Simulation summary

At the DFT-PBEsol level, TiO2 [Fd-3m] shows a formation energy of -2.99 eV/atom. In experiments on TiO2 (rutile, P42/mnm), the formation enthalpy is -218 kcal/mol.

At the r²SCAN+D3(BJ) level, MgO6Sn2Zn [R3, No. 146] ((0001) biaxial strain, ε_∥ = +1.5%, ε_⊥ = 0) shows a harmonic mean of the directional hole effective masses of 2.130 m_e.

At the PET-OMAD-S (machine-learned potential) level, HfZrS4 [P-4m2] shows a lowest zone-center optical phonon frequency (negative if imaginary) of -62.29 1/cm.

At the DFT-HSE06 level, AlNbO4 [P-4m2] (at 12 GPa) shows a computed direct gap E_g,dir of 3.825 eV.

According to DFT-r2SCAN, RhSn [P213] (-1% uniaxial strain along [110]) has a strain energy of 0.950 meV per atom and a uniaxial stress (tension positive) of -1.708 GPa.

According to SevenNet-0 (machine-learned potential), Mg3CdN [Pm-3m] has a polycrystalline longitudinal sound velocity of 4.911 km s⁻¹, an aggregate shear-wave velocity V_S of 2.380 km s⁻¹ and a Debye temperature derived from elastic moduli of 308.6 K.

At the DFT-r2SCAN level, FeLi2Te2 [P-4m2, No. 115] (+1% biaxial strain parallel to (001)) (remark: not the ground state) shows a largest local magnetic moment (spin contribution) of 3.487 μ_B.

At the TPSS level, La2CoO4 [Cmce] (started as Cmc21) shows a magnetic moment per atom of 0.18 Bohr magnetons per atom.